Simulation summary

CaLaZn4 (F-43m) by HSE (remark: doubtful: it includes the strain energy of another functional's geometry) => heat of formation -0.28 eV/atom
Sr2OIBr (Ima2) by r²SCAN => heat of formation -2.62 eV/atom
ZnO (F-43m), uniaxially strained by -2.4% along [001] by r²SCAN => energy relative to the unstrained structure 1.129 meV atom⁻¹, longitudinal stress in uniaxial tension (+) or compression (−) -1.215 GPa
MgScIrNi (F-43m), in the unit cell of MgScIrRh by mBEEF => total magnetic moment per atom 0.06 μB/atom
BaRh2Sb2 (I4/mmm) by r²SCAN (remark: without LO-TO splitting) => highest optical phonon frequency at Γ 216 cm^-1
LaScPS (R3m) by r²SCAN => resistivity–mean free path product in the basal plane 17.59 10⁻¹⁶ Ω m², c-axis resistivity scaling figure of merit (ρ_0λ) 16.10 10⁻¹⁶ Ω m²
ordered Ta0.25Nb0.75N (Cmm2) by optPBE-vdW (remark: doubtful: it includes the strain energy of another functional's geometry) => heat of formation -1.28 eV/atom
NbNi3 (Pm-3n) by PET-OMat-S (machine-learned potential) (remark: doubtful: the cell is unstable against strain in DFT) => c11 380.7 GPa, c12 113.3 GPa, c44 -6.02 GPa
Ag3ZrF7 (Cm) by r²SCAN => lowest optical phonon frequency at Γ (imaginary shown as negative) 19.39 cm^-1
Y3PtGa3Si2 (P-62m) by SevenNet-0 (machine-learned potential) => lowest optical phonon frequency at Γ (imaginary shown as negative) 51.82 cm^-1
PbGe3 (I-42d) by GGA-PBEsol => B_0 52 GPa
InGa3BAs5 (Cm) by PET-MAD-S 1.6 (machine-learned potential) => B_0 69 GPa
K2BiOF5 (I4mm) by r²SCAN => heat of formation -2.29 eV/atom
Ti2Nb (I4/mmm) by vdW-DF-cx => average volume per atom 16.8 Å³ per atom
RbGaH (R-3m) by r²SCAN => mass per unit volume 3.608 g/cc, lattice constant a 4.800 Å, c 21.62 Å, average distance from the Rb site to its 4 nearest neighbors 2.872 Å
ZnF2 (R-3m) by DFT-LDA => computed direct band gap 3.887 eV [experimental value: ZnF2 (P42/mnm): band gap = 7.0 eV]